First-principles data

zinc-blende GaAs (space group F-43m), vacancy of Ga next to interstitial H, charge 0, spin 1, about Cs symmetry, nucleus: Ga with 4 As at 2.45 to 2.47 Å, 2.45 Å from the atom with the most spin, mean of 2 alike; HSE06 (remark: the ground state is unsure; rough, as it's sensitive to the k-mesh; the isotropic part lacks core polarization); principal value of A(⁶⁹Ga) closest to zero -14.3 MHz; intermediate-magnitude principal value of the ⁶⁹Ga hyperfine tensor -23.7 MHz; largest-magnitude principal value of the ⁶⁹Ga hyperfine tensor -25.3 MHz
wurtzite GaN (space group #186), gallium-on-nitrogen antisite (Ga_N), charge -1, spin 1/2, about Cs symmetry, nucleus: Ga with 3 N at 1.93 to 1.96 Å and 1 Ga at 2.26 Å, 2.26 Å from the atom with the most spin; HSE06 (remark: the isotropic part lacks core polarization); principal value of A(⁶⁹Ga) closest to zero 630 MHz; intermediate-magnitude principal value of the ⁶⁹Ga hyperfine tensor 632 MHz; largest-magnitude principal value of the ⁶⁹Ga hyperfine tensor 817 MHz
β-Ga2O3 (space group #12), oxygen self-interstitial neighboring the oxygen self-interstitial (O_i–O_i), charge +1, spin 1/2, about C1 symmetry, nucleus: Ga with 6 O at 1.92 to 2.08 Å, 2.94 Å from the atom with the most spin; HSE06 (remark: this charge is never the stable one; the isotropic part lacks core polarization); principal value of A(⁶⁹Ga) closest to zero -18.0 MHz; intermediate-magnitude principal value of the ⁶⁹Ga hyperfine tensor -18.2 MHz; largest-magnitude principal value of the ⁶⁹Ga hyperfine tensor -18.3 MHz
InGaZnO4 (space group P2/m), N on O's site next to N on O's site, Ga and Zn ordered in rows, charge +3, spin 1/2, on the O site with 2 Ga and 2 Zn at a mean 1.99 Å and the O site with 1 Ga and 3 In at a mean 2.15 Å, about Cs symmetry, nucleus: Ga with 3 O at 1.80 to 1.83 Å and 1 N at 1.98 Å, 2.47 Å from the atom with the most spin; HSE06 (remark: the isotropic part lacks core polarization); principal value of A(⁶⁹Ga) closest to zero 268 MHz; intermediate-magnitude principal value of the ⁶⁹Ga hyperfine tensor 270 MHz; largest-magnitude principal value of the ⁶⁹Ga hyperfine tensor 350 MHz